Calculated properties

According to optB88-vdW//rev-vdW-DF2, MoO2F2 adsorbed on Mo(110) precovered with 10.7 CO per nm² (1.12 nm² cell) (remark: the same calculation in rev-vdW-DF2 missed its lab check on clean surfaces) has an adsorption energy E_ads (negative = bound) of -2.21 eV.

At the r²SCAN with half a core hole level, an O atom (of a hydroxyl; neighbours In at 2.22 Å (which has 5 O), In at 2.30 Å (6 O), In at 2.38 Å (6 O); H at 0.980 Å; 0.98 Å from the defect) at interstitial H (charge +1; as a hydroxyl; nearest metals In at 2.4 Å, In at 2.6 Å, In at 2.7 Å, In at 2.9 Å and In at 3.0 Å) in In2O3 in the amorphous state (remark: such values missed their lab check; a learned potential made the glass) shows a ΔE_onset (O K-edge XAS, relative to the same atom without the defect) of 2.30 eV and an E_centroid(with defect) − E_centroid(without defect) for the same atom's O K-edge absorption of 1.58 eV.

According to r²SCAN+rVV10, untwisted (0°) bilayer CdCl2 in the AbC BcA registry (stacking notation starts at the bottom, capitals mark anions) (remark: not checked against measurements) has a ΔE_stack vs. AbC AbC of -3.02 meV per unit cell.

According to HSE06 (relaxed in HSE06), interstitial hydrogen in amorphous indium yttrium oxide (In:Y = 5:1) (mean over sites, Fermi level at the conduction band minimum, against ½H2) (remark: a learned potential made the glass; not checked against measurements; some of its traps are shallow in r2SCAN, and may ionise in a larger cell) has a formation energy in charge state -1 of 0.59 eV.

According to binary-encounter-Bethe (BEB) theory on G0W0 levels//ωB97X-D3(BJ), gaseous Pt(MeCp)Me3 (name: trimethyl(methylcyclopentadienyl)platinum) (remark: not checked against measurements) has a total electron impact ionisation cross-section at 8 eV of 0.0123 Å², a total electron impact ionisation cross-section at 10 eV of 0.946 Å², a total electron impact ionisation cross-section at 12 eV of 2.56 Å², a total electron impact ionisation cross-section at 15 eV of 6.33 Å², a total electron impact ionisation cross-section at 20 eV of 13.7 Å² and a total electron impact ionisation cross-section at 30 eV of 23.9 Å².

According to DFT-r2SCAN, the Si→B substitution at the coincident-site-lattice interface of C54 TiSi2(001) and TaN(0001) (WC type, Ta-terminated) (one solute atom per 1.38 nm², matched at 7:19 surface cells, rotated by 4.2°, TaN strained by -1.2% and -1.8%, with a the shortest axis and c the longest) (remark: not checked against measurements; an idealized interface, with no sites tried inside the TaN; the host has moments that may be an artifact; the conductor would break within itself first) has a FS segregation energy on the TaN side of the fracture with respect to substitutional solute in bulk TiSi2 (negative favors segregation) of -1.22 eV.

At the rev-vdW-DF2 level, an ordered monolayer of the thiol C18H38S (R-SH → RS* + ½ H2, R = octadecyl) on clean niobium (110) surface (5.21 molecules/nm², 2 per cell) (remark: this kind of calculation missed its lab check; such changes were mostly too negative) shows a work function shift relative to the uncoated surface of -2.26 eV.

According to PBEsol on rescaled r²SCAN geometries, P bound to the Ti vacancy in Ti2N [P42/mnm, No. 136] (P at Ti vacancy, 5 Ti and 1 N neighbours, host N displaced off lattice sites, vacancy formation included, P2 gas and elemental Ti references) (remark: not checked against measurements) has a dissolution energy neglecting zero-point vibrations of 2.16 eV and an E_sol incl. r2SCAN ZPE of 2.19 eV.

At the DFT-r2SCAN level, argon interstitial migration in sinoite (Si2N2O) (path: the lowest for long-range travel along one line, charge 0) (remark: not checked against measurements) shows a lowest eigenvalue of the saddle-point elastic dipole tensor relative to the orientation-averaged ground state (positive for lattice expansion) of -4.7 eV, a middle eigenvalue of ΔP = P_saddle − ⟨P_ground state⟩, with ⟨ ⟩ the average over orientations (positive for lattice expansion) of 0.8 eV and a largest principal value of the saddle-point elastic dipole tensor relative to the orientationally averaged ground-state dipole tensor (positive for lattice expansion) of 6.7 eV.

According to r²SCAN+rVV10, the reaction Ga* + 3 F* + H2(g) → Ga vacancy + GaHF2(g) + HF(g) at a top Ga atom (originally bonded to 5 F) on GaF3(01-12) surface at its five-coordinated site (A = 2.01 nm² per surface cell) (remark: this method missed its lab check on which materials etch) has a ΔE_rxn per atom removed (overall reaction) of 5.07 eV.

At the DFT-HSE06 level, interstitial hydrogen paired with a titanium-for-hafnium substitution in HfZrO4 [Pc, No. 7] (polar orthorhombic phase, Hf and Zr in alternate (001) planes, charge 0, spin 1/2, about C1 symmetry, nucleus: Hf with 7 O at 2.02 to 2.26 Å, 3.99 Å from the atom with the most spin) shows an atomic spin population (Voronoi partitioning) of 0.001 electrons and an integrated d spin density inside the atomic PAW sphere of 0.001 electrons.

According to ωB97X-D3(BJ), gas-phase abstraction from Sn(CH3)4 by CH3 to form Sn(CH2)(CH3)3 and CH4 has a Δ_rS(298 K, 1 bar) of 25.2 J/(mol K) and a ZPE contribution to the enthalpy of reaction of 3.4 kJ mol⁻¹.